DFT results

Calculations on a C atom (in C2H6N; bonded to 3 H and N; one of 2 alike) of the adsorbed product of the step Ti(NMe2)4 → Ti(NMe2)3* + NMe2* on W(110)-(2×1) with 0.5 ML of O in threefold hollow sites (adsorbate coverage of 0.88 per nm²) with PBEsol ΔSCF on r2SCAN+rVV10 geometries (remark: its lab check passed, but had no case like this; the product may have lower forms) yield a BE(C 1s) relative to the Fermi edge with single-line experimental calibration of 285.23 eV. With r2SCAN ΔSCF on r2SCAN+rVV10 geometries, we obtain for a C atom (in C2H5; bonded to 2 H and C, and to 3 Ta of the surface) of reacted EtSH (split into C2H5 (on Ta), S (on Ta) and H (on Ta)) on bare θ-TaN(0001), ending in Ta (adsorbate coverage of 1.12 per nm²) (remark: its lab check passed, but had no case like this; the surface is metastable, as it has a lower form; other products may be lower) a BE(C 1s) relative to the Fermi edge with single-line experimental calibration of 284.69 eV. With HSE06 ΔSCF on r2SCAN+rVV10 geometries, we obtain for a C atom (in C5O5W; bonded to O and W; C-O 1.15 Å, C-W 1.97 Å) of the adsorbed product of the step W(CO)6 → W(CO)5* + CO on hydroxylated m-HfO$_2$($\bar{1}$11) with terminal and bridging OH coverages of 2.3 and 2.3 nm⁻² (adsorbate coverage of 0.76 per nm²) (remark: its lab check passed, but had no case like this; the product may have lower forms) a C 1s core-level binding energy (CLBE, from the surface's pre-adsorption vacuum level, aligned to one measured peak) of 291.78 eV. Calculations on a C atom (bonded to 3 C and Ru) of intact adsorbed Ru(EtCp)2 on clean Ge(100)-p(2×2) with buckled dimers (adsorbate coverage of 0.78 per nm²) with PBEsol ΔSCF on r2SCAN+rVV10 geometries (remark: its lab check passed, but had no case like this; partly dissociated, with a bond stretched by over 18%; less sure, as electrons probably drifted into a level that the hole pulls down) yield a C 1s core-level binding energy (CLBE, from the surface's pre-adsorption vacuum level, aligned to one measured peak) of 290.05 eV.